r²SCAN run on SrZnSi [P63/mmc] finished: σ_abs/V for a small spherical nanoparticle in water at λ = 400–700 nm = 15 μm²/μm³, σ_abs/V for a small spherical nanoparticle in water at λ = 700–1350 nm = 3.3 μm²/μm³
r2SCAN+rVV10 shifted to the HSE06 gap run on Ba8AsP3Br4 [R-3m] finished: long-wavelength index of refraction = 2.33, electronic part of the relative permittivity (εel) = 5.42, index of refraction n for 589 nm light = 2.69, double refraction at long wavelengths = 0.023, refractive-index anisotropy at 589 nm = 0.047, direct absorption edge (α = 1 μm⁻¹) = 1.85 eV
r²SCAN run on Nb3Cr8Al [P3m1] finished: EFG tensor eigenvalue Vzz for Al = -0.01 ×10²¹ V/m²
r2SCAN+rVV10 shifted to the HSE06 gap run on C12H18N4 [P21/c] finished: refractive index at 589 nm for light polarized at 28° to a = 1.72, n (E ∥ b, λ = 589 nm) = 1.78, n(589 nm) at 49° from c = 1.89
r²SCAN run on FrTl4F5 [C2/m] finished: calculated Eg (direct) = 3.42 eV, calculated band gap with SOC = 3.20 eV, calculated direct gap Eg,dir with spin-orbit coupling included = 3.24 eV
r²SCAN run on Y2Hf2O5S2 [I4/mmm] finished: B/G = 2.43, longitudinal speed of sound = 5.94 km/s, transverse wave speed cT = 3.06 km/s, mean sound velocity vm = 3.43 km/s, Debye temperature (ΘD) = 401 K, minimum lattice thermal conductivity = 1.0 W/m·K
r²SCAN run on Sc8NiZn2 [C2/m] finished: 44 component of the elastic stiffness tensor in Voigt notation = 50.6 GPa, 55 component of the elastic stiffness tensor in Voigt notation = 16.3 GPa, 66 component of the elastic stiffness tensor in Voigt notation = 47.0 GPa, 15 component of the elastic stiffness tensor in Voigt notation = -3.3 GPa, 25 component of the elastic stiffness tensor in Voigt notation = 4.1 GPa, 35 component of the elastic stiffness tensor in Voigt notation = -5.5 GPa
r²SCAN run on Ti4AlGe7 [I-4m2] finished: Ti 3d orbital occupancy per atom = 3.1, occupied Ti 3d band centre relative to EF = -1.98 eV, Al 3p orbital occupancy per atom = 2.1, occupied Al 3p band centre relative to EF = -4.67 eV, Ge 4s orbital occupancy per atom = 1.4, occupied Ge 4s band centre relative to EF = -8.95 eV